Computed values

Crystal & Space group & Case & Functional & Remark & Result \\
\hline
In_W defect in a free-standing 2H-WSe2 monolayer & - & - & HSE & a lower bound, as the guest's own compounds aren't counted; not checked against measurements & E^f[D^0] at the W-rich limit, with solid In as the In reservoir 4.28 eV; E^f[D^0] at the Se-rich limit, with solid In as the In reservoir 2.34 eV \\
amorphous InGaZnO4 of low density (5.24 g/cm³) & - & O atom (bonded to 2 Ga and 1 Zn; 3.26 Å from the defect) at interstitial H (charge +1; as a hydroxyl; nearest metals Zn at 2.4 Å, Zn at 2.5 Å, In at 2.7 Å, Ga at 3.5 Å and In at 3.6 Å) & r²SCAN & not checked against measurements; a learned potential made the glass; without the cell's charged background, about 0.2 eV higher per unit of positive charge; with the core hole its sign may differ & initial-state contribution to the O 1s binding energy shift from the average over O atoms in the defect-free film 0.16 eV; initial-state contribution to the O 1s binding energy shift, referenced to the same atom with no defect present 0.11 eV \\
Si & - & Cl-S pair (Cl_{i}–S_{Si}), charge +1, Cs symmetry & HSE06 at r2SCAN's lattice & - & d(Cl–Si) at the defect (64-atom host supercell, 1 k-point) 2.057 angstrom; mean S–Si distance over 3 neighbors of the defect S atom in a 64-site cell with one k-point 2.319 angstrom \\
clean cobalt (0001) surface & - & ordered monolayer of the amine C6H7N (R-NH2 → RNH2*, R = phenyl), 4.76 molecules per nm², 2 per cell & optB88-vdW on rev-vdW-DF2 geometries & not checked against measurements; noisy by about 0.05 eV & bare-substrate work function 5.23 eV \\
bare W(110) & - & reaction HfI4 → HfI3* + I* at a full inhibitor layer of butanal (bound by butanal → C4H7O* + ½ H2; 4.0 per nm²), 1.48 nm² cell & rev-vdW-DF2//r2SCAN+rVV10 & not checked against measurements; from a constrained structure, not a true saddle; the inhibitors move aside, over an unknown barrier & ΔE‡ relative to the separated reactants 1.64 eV; surface reaction barrier starting from the adsorbed state 1.98 eV; ΔE_TS, inhibited minus uninhibited surface, each at its best site 6.34 eV \\
the gas-phase oxidative addition Rh(acac)(CO) + NH3 → RhH(acac)(NH2)(CO) & - & acac: acetylacetonate & PW6B95-D3(BJ)//ωB97X-D3(BJ) & the same calculation in ωB97M-V missed its lab check on transition metals' reaction enthalpies; a species has a lower, rearranged form & heat of reaction ΔH at 298 K -22.0 kJ mol⁻¹ \\
alpha-quartz SiO2 & P3221 & Zn-on-Si substitution, in its lowest form at each charge & HSE & the supercell may bias an open shell's anisotropy; depends on the cell's size; not checked against measurements & Fermi level above E_V at which the stable charge state changes between 0 and -1, for a hydrostatic volume change of -1.5% 2.322 eV; thermodynamic transition level ε(0/-1) relative to the valence band maximum under -2% biaxial strain in the (001) plane 2.187 eV; CTL (0/-1) from the valence band edge at -1% strain, [100] uniaxial loading, most favourable orientation 2.362 eV; CTL (0/-1) from the valence band edge at +1% strain, [100] uniaxial loading, most favourable orientation 2.434 eV \\
Mo & Im-3m & interstitial Br, another low site, Br next to 8 Mo, 1.76 Å from the nearest ideal Mo site & r2SCAN+rVV10 on rescaled r2SCAN geometries & not checked against measurements; the small cell strains the interstitial, raising its energy & relative energy (above r2SCAN's most stable site, which has Br next to 5 Mo, host Mo displaced off the lattice sites; without zero-point energy) 0.04 eV \\
rupture of the Si–N bond of Si(OSiH3)2(OH)-NHSiH3 (a model cluster for silicon oxynitride) by a water molecule with the aid of H3PO4 in aqueous solution & - & 3 further explicit waters, etchant at 1 mol/L, associative path & ωB97M-V/C-PCM//B3LYP-D4 & this method missed its lab check; the change with temperature is unreliable; ωB97M-V's Si-N barriers are far below those from measured etch rates & per-bond log10 TST rate (rate in s⁻¹) for 1 M etchant at T = 80 °C 1.7; per-bond log10 TST rate (rate in s⁻¹) for 1 M etchant at T = 160 °C 1.8 \\
HfZrO4 & Pc & Cu on Hf's site, an ordered alloy, in its lowest form at each charge & DD-r2SCAN & not checked against measurements & ε(2−/3−) − E_v 4.62 eV; pressure coefficient of the (-2/-3) transition level relative to the valence band maximum 42 meV/GPa; pressure coefficient of the depth of the (-2/-3) charge transition level below the conduction band edge -29 meV/GPa \\
antipolar orthorhombic (Pbca) ZrO2 with In on 3.12% of the cation sites and Ta on 3.12% of the cation sites & - & stress-free, one quasi-random Zr30InTaO64 cell & r2SCAN+rVV10 & - & average Bader charge per In atom 2.04 e; average Bader charge per Zr atom 2.69 e; average Bader charge per Ta atom 3.04 e; average Bader charge per O atom -1.34 e \\
monoclinic HfO2 & - & vacancy-F pair (V_{O}–F_{O}), on the O site with 4 Hf neighbours at a mean 2.20 Å and the O site with 3 Hf neighbours at a mean 2.08 Å, net spin 0 μB at charge -1 and 1 μB at charge -2 & HSE & a lower electronic state was found; from an extrapolated curve; such values missed their lab check & structural relaxation energy of the q = -2 state from the atomic positions of the q = -1 state 0.66 eV; HR factor, q = -2, starting at the q = -1 geometry 18 \\
bare Al(111) & - & surface Al atom (bonded to 6 Al, and to Cl of the adsorbate; 0.3 Å above the adsorbate-free surface's top heavy atom) beside the adsorbed product of the step MoCl5 → MoCl4* + Cl*, coverage 0.91 per nm² & RPBE ΔSCF on r2SCAN+rVV10 geometries & its lab check passed, but had no case like this; the product may have lower forms & Al 2p3/2 BE (vs. E_F, one-point calibration to experiment) 73.01 eV; XPS chemical shift of Al 2p3/2 from the substrate component 0.37 eV \\
cerium-doped HfO2 in the polar Pca2_1 phase, Ce on 6.25% of cation sites & - & (111) film at +2% biaxial strain, one quasi-random Hf30Ce2O64 cell, uniform polarization reversal through the tetragonal structure & DFT-LDA & not checked against measurements & energy barrier for polarization reversal 50.0 meV per formula unit; E_reversed − E_initial (dopants fixed in place) -2.9 meV per formula unit; P_s = ΔP/2 along the c axis 49.1 μC cm⁻² \\
pristine Cu(111) & - & tetrakis(dimethylamido)hafnium adsorbed on a full inhibitor layer of CF3COOH (bound by CF3COOH → C2O2F3* + ½ H2; 6.1 per nm²), 1.48 nm² cell & transition-state theory on rev-vdW-DF2//r2SCAN+rVV10 & not checked against measurements; the adsorbed precursor is ionized, so this holds only at about one per cell; with estimated vibrations & Arrhenius activation energy of molecular desorption at 250 °C 0.84 eV; base-10 logarithm of the rate constant for desorption of the intact molecule in s⁻¹ at 150 °C 9.1; base-10 logarithm of the rate constant for desorption of the intact molecule in s⁻¹ at 250 °C 11.0; base-10 logarithm of the rate constant for desorption of the intact molecule in s⁻¹ at 350 °C 12.3 \\
Ta3AlC2 MAX phase & - & - & r2SCAN + Boltzmann transport & this method missed its lab check & electron mean free path in the a direction at 295 K, as the ρλ product over the electron-phonon resistivity 30.2 nm; c-axis electron mean free path at 295 K, ρλ/ρ_ph 27.3 nm; current-weighted average electronic mean free path in the a direction at 295 K 31.8 nm; current-weighted electron mean free path along the c axis at 295 K 29.0 nm \\
an isolated pair of neutral V and Pb atoms & - & lowest electronic state found, spin-unrestricted & scalar-relativistic r2SCAN & - & 2M_S at R = 0.3 Å 1; 2M_S at R = 0.35 Å 1; 2M_S at R = 0.4 Å 1; 2M_S at R = 0.45 Å 1; 2M_S at R = 0.5 Å 1; 2M_S at R = 0.6 Å 1 \\
gas-phase dissociative electron attachment e⁻ + SiCl(NMe2)2 → SiCl(NMe2)⁻ + NMe2 & - & - & r2SCAN-D4//ωB97X-D3(BJ) & not checked against measurements & thermodynamic threshold energy at 0 K 1.60 eV \\
NbRhP & Pnma & r2SCAN structure, axes b < a < c & HSE06 + Boltzmann transport with a constant mean free path & not checked against measurements & transverse Lorentz-force magnetoresistance Δρ/ρ (mean over three axes, B × MFP = 100 T nm) 1.9 %; transverse Lorentz-force magnetoresistance Δρ/ρ (mean over three axes, B × MFP = 1000 T nm) 55 %; three-axis-averaged longitudinal orbital magnetoresistance at Bλ = 100 T·nm 1.4 %; three-axis-averaged longitudinal orbital magnetoresistance at Bλ = 1000 T·nm 31 % \\
Cl atom elimination from BFCl2 upon gas-phase electron capture to leave the BFCl⁻ anion & - & - & r2SCAN-D4//ωB97X-D3(BJ) & not checked against measurements & thermodynamic threshold energy at 0 K 3.93 eV \\
sinoite (Si2N2O) & - & Si vacancy, charge +1, spin 1/2, about C1 symmetry, nucleus: N with 2 N at 1.29 to 1.31 Å, part of the defect, 2.8 Å from the atom with the most spin & HSE & the state is in doubt & smallest-magnitude principal value of the ¹⁴N hyperfine tensor 0.71 MHz; nitrogen-14 hyperfine interaction tensor eigenvalue with the middle absolute value 0.77 MHz; largest-magnitude principal component of the nitrogen-14 hyperfine interaction 1.39 MHz; core-polarization contribution to the ¹⁴N isotropic hyperfine coupling constant 0.00 MHz \\
reaction AlH2(Cp)* → AlH(Cp)* + H* on Al/Rh-terminated RhAl(110) & - & - & rev-vdW-DF2 & this method missed its lab check & activation barrier relative to the adsorbed reactant 0.05 eV; TS energy vs. gas-phase reactant -3.27 eV \\
bare Ir(111) surface & - & Cl atom (in Cl2Ga; bonded to Ga) of reacted GaCl3 (split into Cl2Ga (on Ir) and Cl (on Ir)), coverage 0.98 per nm² & r2SCAN+rVV10 & other products may be lower & Cl–Ga bond length 2.12 angstrom; height above the topmost non-hydrogen atom of the adsorbate-free surface 4.0 angstrom \\
clean AlAs(110) & - & band of the bend of AsH bonded to three Al (the higher in wavenumber of 2 such; one mode per cell) at the reacting site after the step AsH2C(CH3)3(g) → AsHC(CH3)3* + H* (at two bonded surface atoms (bare Al and bare As)), 1.4 nm² cell & GGA-PBEsol & not checked against measurements; the product may have lower forms; rough, from few k-points & infrared band strength per cell, summed over the two in-plane axes 62 km/mol \\